According to r2SCAN+rVV10, Mn at the Ni position (Mn_Ni) in L12 Ni3Fe [Pm-3m] (1 in every 24 substituted) has a mean density of states in a window of roughly ±0.4 eV centred on EF of 0.615 states/eV per atom, a spin polarization ratio near the Fermi energy of -56.85 %, a M_tot per cell of 45.03 Bohr magnetons and a maximum site-projected spin moment of 3.547 Bohr magnetons.

At the r2SCAN level, Cu at the Pt position (Cu_Pt) in ZrCoPt2 [P4/mmm] (1 in every 16 substituted) shows a mean density of states in a window of roughly ±0.4 eV centred on EF of 0.382 states/eV per atom, a spin polarization ratio near the Fermi energy of -60.00 %, a M_tot per cell of 6.316 Bohr magnetons and a maximum site-projected spin moment of 1.244 Bohr magnetons.

At the r2SCAN level, a 2D sheet of Nb3WTe8 shows a mean density of states in a window of roughly ±0.4 eV centred on EF of 0.653 states/eV per atom.

According to BEEF-vdW, Sr2AgCu3P4 [C222] has a mean density of states in a window of roughly ±0.4 eV centred on EF of 0.367 states/eV per atom.

At the vdW-DF-cx level, Ga4Al4N5As3 [Cm] shows a mean density of states in a window of roughly ±0.4 eV centred on EF of 0.071 states/eV per atom.

According to r2SCAN, Cd at the Ag position (Cd_Ag) in B11 TiAg (1 in every 16 substituted) has a mean density of states in a window of roughly ±0.4 eV centred on EF of 0.548 states/eV per atom.

According to optPBE-vdW, Sn at the In position (Sn_In) (site 1 of 2) in HfTiNi2Cu2In2 [P-4m2] (1 in every 8 substituted) has a mean density of states in a window of roughly ±0.4 eV centred on EF of 0.445 states/eV per atom.

At the LDA level, TiNbCo2Pt2Al2 [C222] shows a mean density of states in a window of roughly ±0.4 eV centred on EF of 0.812 states/eV per atom, a spin polarization ratio near the Fermi energy of 4.47 % and a maximum site-projected spin moment of 0.149 Bohr magnetons.

At the r2SCAN level, Mg4MnNi7 [Cmm2] (close pair) shows a mean density of states in a window of roughly ±0.4 eV centred on EF of 0.784 states/eV per atom, a maximum site-projected spin moment of 3.499 Bohr magnetons and a pair binding energy (negative = bound) of 0.218 eV.

According to PBEsol, SrCuTeO6 [P312] has a mean density of states in a window of roughly ±0.4 eV centred on EF of 0.396 states/eV per atom, a spin polarization ratio near the Fermi energy of 40.48 % and a maximum site-projected spin moment of 0.414 Bohr magnetons.

At the r2SCAN level, a neutral P vacancy (V_P) (5-fold site) in Y2Ni4CuP3 [P-4m2] (40 atoms/cell) shows a mean density of states in a window of roughly ±0.4 eV centred on EF of 0.521 states/eV per atom.

According to r2SCAN, Cu2Au7 [P-31m] has a mean density of states in a window of roughly ±0.4 eV centred on EF of 0.255 states/eV per atom.